Zn2SnSSe2 in Imm2; GGA-PBEsol; near-Fermi-level density of states (DOS, window half-width ≈ 0.2 eV): 0.212 states/eV per atom